Simulation summary

| crystal | symmetry | case | theory | remark | result |
|---|---|---|---|---|---|
| tetragonal CdIn2GeN4 | I-42m | neutral missing Cd atom, relative to the pure elements, supercell of 32 atoms | HSE06 | doubtful: it includes the strain energy of another functional's geometry | defect formation energy 3.55 eV |
| monoclinic Ta3W2Mo | P2/m | - | r2SCAN | - | minimum interatomic distance 2.682 angstrom |
| monoclinic Mg2ZnTe3 | Cc | (010)-oriented surface, 20.1 Å thick layer | HSE06 | - | computed lowest direct bandgap 2.956 eV |
| monoclinic Cu2GeTe3 | Cm | Cu-site Pt, 1 of 10 replaced | r2SCAN | - | energy of substitution 0.37 eV |
| tetragonal SrRu2GeAs | I4mm | neutral native Sr interstitial, calculated in a cell of 25 atoms | HSE03 | - | density of electronic states g(E) within roughly 0.4 eV on either side of the Fermi level 0.322 states/eV per atom |
| trigonal Ag2Al7 | P-31m | (11-20)-oriented surface, 10.2 Å thick layer | r2SCAN | - | surface energy σ 0.97 J/m2 |
| tetragonal HgZnSTe | P-4m2 | - | SG4 | - | elastic tensor component C11 83.70 GPa; elastic tensor component C12 32.93 GPa; elastic tensor component C13 46.64 GPa; elastic tensor component C33 69.22 GPa; elastic tensor component C44 -2.56 GPa |
| tetragonal TlHBr2 | I4/mcm | (100)-oriented surface, 3.7 Å thick layer | r2SCAN | - | computed lowest direct bandgap 3.503 eV |
| ZrPt2Si2 | P4/nmm | neutral Zr-on-Pt antisite (5-fold site), 40-atom cell, from the pure elements | r2SCAN | - | defect formation energy 3.55 eV |
| orthorhombic V12NiSi3 | Pmmm | - | PBEsol+DMFT | - | maximum PM-phase persistent d-shell moment 0.350 μB; max. instantaneous d moment 1.896 μB |
| cubic Cs2VF6 | Fm-3m | - | PBEsol | - | largest local spin magnetic moment μ_spin 0.825 μB |
| VPd3 | Pm-3m | - | r²SCAN+rVV10 | - | density of electronic states g(E) within roughly 0.2 eV on either side of the Fermi level 0.924 states/eV per atom; average vF 2.609 10⁵ m/s; spin polarisation in the vicinity of the Fermi level 72.10 %; largest local spin magnetic moment μ_spin 1.619 μB |
| monoclinic BaTiO3 | P21/m | (001)-oriented surface, 12.6 Å thick layer | vdW-DF2 | doubtful: it includes the strain energy of another functional's geometry | surface energy σ 0.44 J/m2 |
| rhombohedral SrCaNF | R3m | - | r²SCAN-L | - | effective mass of electrons 0.42 m0 |
| PtB | I4/mmm | - | PBEsol | - | density of electronic states g(E) within roughly 0.2 eV on either side of the Fermi level 0.092 states/eV per atom |
| tetragonal LaYAl2 | P4/mmm | - | r²SCAN+SOC | - | density of electronic states g(E) within roughly 0.4 eV on either side of the Fermi level 0.452 states/eV per atom |
| anticotunnite Li2O | - | (001)-oriented surface, 5.8 Å thick layer | r2SCAN | - | CBM depth below vacuum 0.91 eV |
| trigonal PdNi2InSb | P3m1 | - | PBEsol | - | elastic tensor component C33 234.2 GPa; elastic tensor component C44 51.81 GPa; νH 0.341; longitudinal acoustic velocity (polycrystalline average) 4.671 km/s; polycrystalline shear wave velocity 2.294 km/s; elastic-constant Debye temperature TD 303.8 K |
| tetragonal rutile SnO2 | - | Sn-site Be, 1 of 16 replaced | PET-OMat-S (machine-learned potential) | - | energy of substitution 3.37 eV |
| orthorhombic Nb12PtSn3 | Pmmm | neutral missing Nb atom (site 1 of 5), calculated in a cell of 32 atoms | r2SCAN | - | average outward breathing displacement of the defect's nearest neighbours -0.019 angstrom; largest atomic shift in the host crystal 0.142 angstrom |
| Ca8As5P | I-4 | - | r²SCAN+SOC | - | density of electronic states g(E) within roughly 0.4 eV on either side of the Fermi level 0.640 states/eV per atom |
| monoclinic Ni8CuSn2Sb | Cm | neutral Sb-on-Cu antisite, calculated in a cell of 48 atoms | PBEsol | - | density of electronic states g(E) within roughly 0.4 eV on either side of the Fermi level 0.729 states/eV per atom |
| hexagonal MnWN2 | P63/mmc | W-site Cr, 1 of 8 replaced | PBEsol | - | energy of substitution -0.25 eV |
| In2AlPSb2 | I-4m2 | - | r2SCAN | - | computed energy gap 0.62 eV |